According to r2SCAN+rVV10, a bilayer of H-WSeTe (Te-W-Se from the bottom) on H-WSeTe (Se-W-Te from the bottom) in AbA BaB stacking (sites lettered from the bottom, anions in capitals) (remark: not checked against measurements) has an interlayer spacing between the facing atomic planes of 3.588 Å, an interlayer shear mode of rigid layers of 15.7 cm-1 and an interlayer breathing mode of rigid layers of 23.3 cm-1. At the DFT-LDA level, a bilayer of H-WSTe (S-W-Te from the bottom) on H-WSTe (Te-W-S from the bottom) in AbA BcB stacking (sites lettered from the bottom, anions in capitals) (remark: not checked against measurements) shows an interlayer spacing between the facing atomic planes of 2.828 Å, an electrostatic potential step (vacuum above minus below) of -113.0 mV, an interlayer shear mode of rigid layers of 17.2 cm-1, an interlayer breathing mode of rigid layers of 28.0 cm-1, a splitting of the top two valence bands at K of 115 meV and a mean electrostatic potential at the upper layer's atoms minus the lower's of -112.2 mV. At the rev-vdW-DF2 level, an antiparallel GaSe-type AlSe/SnS2 heterobilayer (AlSe on top) in AbC/AccA stacking (sites lettered from the bottom, anions in capitals, strained to a common lattice) (remark: not checked against measurements; sensitive to the choice of valence shells) shows an interlayer spacing between the facing atomic planes of 3.087 Å. At the r2SCAN+rVV10 level, a pair of parallel-oriented MoSi2N4 septuple layers stacked AbBcBbA BcCaCcB from bottom to top (at -4% biaxial strain, sites lettered from the bottom, anions in capitals) (remark: not checked against measurements) shows an interlayer spacing between the facing atomic planes of 2.994 Å, an electrostatic potential step (vacuum above minus below) of 81.5 mV, an interlayer shear mode of rigid layers of 16.3 cm-1, an interlayer breathing mode of rigid layers of 33.2 cm-1, a mean electrostatic potential at the upper layer's atoms minus the lower's of 79.1 mV and an electron transfer from the lower layer to the upper of -1.59 ×10¹² cm⁻². According to optB86b-vdW, a bilayer of GaSe-type In2SeTe (Se-In-In-Te from the bottom) on GaSe-type In2SeTe (Te-In-In-Se from the bottom) in AbbA BaaB stacking (sites lettered from the bottom, anions in capitals) (remark: not checked against measurements; sensitive to the choice of valence shells) has an interlayer spacing between the facing atomic planes of 3.015 Å. According to DFT-LDA, a BP/MoSSe bilayer with BP on top and MoSSe ordered Se-Mo-S from the bottom, in AbA Ba stacking (sites lettered from the bottom, anions in capitals, strained to a common lattice) (remark: not checked against measurements) has an interlayer spacing between the facing atomic planes of 3.336 Å, an electrostatic potential step (vacuum above minus below) of -572.7 mV, an interlayer shear mode of rigid layers of 13.5 cm-1 and an interlayer breathing mode of rigid layers of 52.3 cm-1. According to r2SCAN+rVV10, two GaSe-type GaTe layers stacked antiparallel in the AbbA CbbC sequence (sites lettered from the bottom, anions in capitals) has an interlayer spacing between the facing atomic planes of 3.537 Å, an interlayer shear mode of rigid layers of 12.0 cm-1 and an interlayer breathing mode of rigid layers of 19.6 cm-1. According to r2SCAN+rVV10, a bilayer of HfSSe (S-Hf-Se from the bottom) in AbC AcB stacking (sites lettered from the bottom, anions in capitals) has an interlayer spacing between the facing atomic planes of 3.155 Å, an interlayer shear mode of rigid layers of 12.0 cm-1 and an interlayer breathing mode of rigid layers of 27.7 cm-1. According to DFT-LDA, a pair of parallel-oriented WSi2N4 septuple layers stacked AbBcBbA BcCaCcB from bottom to top (under a vertical pressure of 2 GPa, sites lettered from the bottom, anions in capitals) (remark: not checked against measurements) has an interlayer spacing between the facing atomic planes of 2.801 Å, an electrostatic potential step (vacuum above minus below) of 221.5 mV, an interlayer shear mode of rigid layers of 18.9 cm-1, an interlayer breathing mode of rigid layers of 34.2 cm-1 and a mean electrostatic potential at the upper layer's atoms minus the lower's of 215.6 mV. At the r2SCAN+rVV10 level, a bilayer of boron phosphide on WSSe (Se-W-S from the bottom) in AbA Bc stacking (sites lettered from the bottom, anions in capitals, strained to a common lattice) (remark: not checked against measurements) shows an interlayer spacing between the facing atomic planes of 3.378 Å, an electrostatic potential step (vacuum above minus below) of -582.3 mV, an interlayer shear mode of rigid layers of 27.2 cm-1, an interlayer breathing mode of rigid layers of 54.4 cm-1 and an electron transfer from the lower layer to the upper of -6.25 ×10¹² cm⁻². According to r2SCAN+rVV10, a bilayer of WSiGeN4 (N-Ge-N-W-N-Si-N from the bottom) on WSiGeN4 (N-Si-N-W-N-Ge-N from the bottom) in AbBcBbA BcCaCcB stacking (sites lettered from the bottom, anions in capitals) (remark: not checked against measurements) has an interlayer spacing between the facing atomic planes of 2.853 Å, an electrostatic potential step (vacuum above minus below) of 91.9 mV, an interlayer shear mode of rigid layers of 15.9 cm-1, an interlayer breathing mode of rigid layers of 27.6 cm-1, a mean electrostatic potential at the upper layer's atoms minus the lower's of 90.2 mV and an electron transfer from the lower layer to the upper of -1.62 ×10¹² cm⁻². At the optB86b-vdW level, bilayer MoSSe with the S–S interface (Se–Mo–S/S–Mo–Se) and AbA BcB stacking (under a vertical pressure of 2 GPa, sites lettered from the bottom, anions in capitals) (remark: not checked against measurements; sensitive to the choice of valence shells) shows an interlayer spacing between the facing atomic planes of 2.796 Å. At the rev-vdW-DF2 level, a bilayer of GaSe-type Ga2SSe (Se-Ga-Ga-S from the bottom) on HfS2 in AbC AccA stacking (sites lettered from the bottom, anions in capitals, strained to a common lattice) (remark: not checked against measurements; sensitive to the choice of valence shells) shows an interlayer spacing between the facing atomic planes of 3.097 Å. At the rev-vdW-DF2 level, a bilayer of WSSe (S-W-Se from the bottom) on WSSe (Se-W-S from the bottom) in AbA BcB stacking (at +2% biaxial strain, sites lettered from the bottom, anions in capitals) (remark: not checked against measurements; sensitive to the choice of valence shells) shows an interlayer spacing between the facing atomic planes of 2.983 Å. According to optB86b-vdW, an α-In2Se3-type In2S3 bilayer with AcBbA BcCaB stacking and the fourfold-coordinated cations of both layers next to the interface (under a vertical pressure of 4 GPa, sites lettered from the bottom, anions in capitals) (remark: not checked against measurements; a layer's own planes slip at some shifts, so it may keep its form only by symmetry) has an interlayer spacing between the facing atomic planes of 2.527 Å, an electrostatic potential step (vacuum above minus below) of 21.5 mV, an interlayer shear mode of rigid layers of 25.9 cm-1, an interlayer breathing mode of rigid layers of 44.1 cm-1 and a mean electrostatic potential at the upper layer's atoms minus the lower's of 24.7 mV. At the rev-vdW-DF2 level, an untwisted (0°) GaSe bilayer with AbbA BccB interlayer registry (at +2% biaxial strain, sites lettered from the bottom, anions in capitals) (remark: not checked against measurements; sensitive to the choice of valence shells) shows an interlayer spacing between the facing atomic planes of 3.165 Å. At the rev-vdW-DF2 level, a parallel bilayer of H-WTe2 on ZrS2 in AbC AbA stacking (sites lettered from the bottom, anions in capitals, strained to a common lattice) (remark: not checked against measurements; rough, as the gap is nearly or fully closed; sensitive to the choice of valence shells) shows an interlayer spacing between the facing atomic planes of 3.096 Å. At the rev-vdW-DF2 level, a bilayer of ZrSSe (S-Zr-Se from the bottom) on SnSe2 in AbC AcB stacking (sites lettered from the bottom, anions in capitals, strained to a common lattice) (remark: not checked against measurements; sensitive to the choice of valence shells) shows an interlayer spacing between the facing atomic planes of 3.057 Å. According to optB86b-vdW, a bilayer of ZrSSe (S-Zr-Se from the bottom) on GaSe in AbbA BcA stacking (sites lettered from the bottom, anions in capitals, strained to a common lattice) (remark: not checked against measurements; sensitive to the choice of valence shells) has an interlayer spacing between the facing atomic planes of 3.080 Å. According to rev-vdW-DF2, a vertically stacked bilayer of SnSSe over PtSe2 (SnSSe ordered Se-Sn-S from below) in AbC AbC stacking (sites lettered from the bottom, anions in capitals, strained to a common lattice) (remark: not checked against measurements; sensitive to the choice of valence shells) has an interlayer spacing between the facing atomic planes of 2.845 Å. According to r2SCAN+rVV10, an untwisted (0°) GaS bilayer with AbbA BccB interlayer registry (under a vertical pressure of 4 GPa, sites lettered from the bottom, anions in capitals) (remark: not checked against measurements) has an interlayer spacing between the facing atomic planes of 2.768 Å, an electrostatic potential step (vacuum above minus below) of -28.4 mV, an interlayer shear mode of rigid layers of 28.3 cm-1, an interlayer breathing mode of rigid layers of 53.3 cm-1, a mean electrostatic potential at the upper layer's atoms minus the lower's of -28.3 mV and an electron transfer from the lower layer to the upper of 1.52 ×10¹² cm⁻². According to DFT-LDA, a bilayer of PtSSe (S-Pt-Se from the bottom) on PtS2 in AbC AcB stacking (sites lettered from the bottom, anions in capitals, strained to a common lattice) (remark: not checked against measurements) has an interlayer spacing between the facing atomic planes of 2.576 Å, an electrostatic potential step (vacuum above minus below) of 791.5 mV, an interlayer shear mode of rigid layers of 22.4 cm-1 and an interlayer breathing mode of rigid layers of 34.1 cm-1.